1. CoNi2Cu2 (I4/mmm): EAM (force field) c44 105.5 GPa, νH 0.297, longitudinal wave speed cL in a polycrystal 5.304 km/s, polycrystalline transverse sound velocity 2.851 km/s, elastic Debye temperature θD 422.5 K
2. trigonal MgZn5O6 (P31m): MACE-MPA-0 (machine-learned potential) mean atomic volume 12 Å3/atom
3. InAl2GaO6 (R3): PBEsol highest zone-center phonon frequency of the computed cell 677.9 cm-1, formation energy referenced to the R3 phases of InAl3O6 and InGa3O6 11.27 meV atom⁻¹
4. rhombohedral ordered CdS0.75Se0.25 (R-3m), sulfur-site arsenic (site 2 of 2), 1 in every 12 substituted: SevenNet-l3i5 (machine-learned potential) substitution energy 1.5 eV
5. monoclinic ZrSnS4 (P2/m), sheet, layer count 1: r2SCAN (remark: doubtful: it includes the strain energy of another functional's geometry) heat of formation -1.1 eV atom⁻¹
6. cubic PrPt4In (F-43m), indium-site lead, 1 in every 4 substituted: PBEsol total spin magnetic moment of the cell 7.735 μ_B, largest single-site spin moment (m_max) 1.833 μ_B
7. ordered ZrSeTe0.25S0.75, sheet: PBEsol (remark: doubtful) ionization potential 5.5 eV
8. monoclinic PdPt3Ge4 (Pm): r²SCAN+rVV10 DOS within ~0.4 eV of EF 0.250 states/eV per atom
9. monoclinic Y2Sc3N5 (C2/m): PET-MAD-S 1.6 (machine-learned potential) mean atomic volume 13 Å3/atom
10. C15 CaNi2, calcium-site strontium, 1 in every 8 substituted: PET-MAD-S 1.6 (machine-learned potential) substitution energy 0.6 eV
11. monoclinic ordered In0.4Ga0.2Al0.4P(010) slab (Cm), slab thickness = 4.0 Å: PBEsol ionization potential 5.7 eV
12. rhombohedral ordered Ga0.25Al0.75P0.25As0.75 (R3m), neutral aluminum-on-arsenic antisite (next to 3 Al and 1 Ga), 32-atom supercell, referenced to the pure elements: PET-OMat-S (machine-learned potential) energy of formation 3.0 eV
13. trigonal ordered Sn0.25Si0.75 (P-3m1), silicon-site boron (next to 4 Si), 1 in every 24 substituted: WC (remark: doubtful: it includes the strain energy of another functional's geometry) substitution energy 0.8 eV
14. rhombohedral ordered In0.25Ga0.75AlO3 (R3): MACE-MPA-0 (machine-learned potential) (remark: doubtful: the cell and its end members may not have kept one structure) formation energy referenced to the R3c phases of GaAlO3 and InAlO3 15.09 meV atom⁻¹
15. orthorhombic ordered In0.75Al0.25As0.5P0.25Sb0.25 (Amm2): PBE mean atomic volume 29 Å3/atom
16. monoclinic In2Ga4PSb5 (Pm): r2SCAN DOS within ~0.4 eV of EF 0.056 states/eV per atom